1. Ce3Os2Ge7 [Cmmm, no. 65]: r2SCAN meta-GGA maximum local magnetic moment 0.91 Bohr magnetons, μ_0M_s 0.02 T, magnitude of the spin polarization at the Fermi level 12 %, magnetic energy difference ΔE = E_other − EFM (lowest-energy other order) -32 meV per magnetic atom
2. Li2Tb2Ni15 [R-3m, no. 166]: r2SCAN meta-GGA (remark: 4f moments left out) maximum local magnetic moment 0.54 Bohr magnetons, μ_0M_s 0.32 T, magnitude of the spin polarization at the Fermi level 62 %, magnetic energy difference ΔE = E_other − EFM (lowest-energy other order) 27 meV per magnetic atom
3. Pb15Zr16TiO48 [P1, no. 1]: r2SCAN meta-GGA (remark: the magnetic order is undecided) maximum local magnetic moment 1.13 Bohr magnetons, μ_0M_s 0.02 T, magnetic energy difference ΔE = E_other − EFM (lowest-energy other order) 0.0 meV per magnetic atom
4. SrLaFeO4 [P4/nmm, no. 129]: r2SCAN+U maximum local magnetic moment 3.84 Bohr magnetons, μ_0M_s 0.00 T, magnetic energy difference ΔE = E_other − EFM (lowest-energy other order) -220 meV per magnetic atom [observed: SrLaFeO4 (K2NiF4 type, I4/mmm): ordered moment = 4.96 μB (single crystal, for Fe)]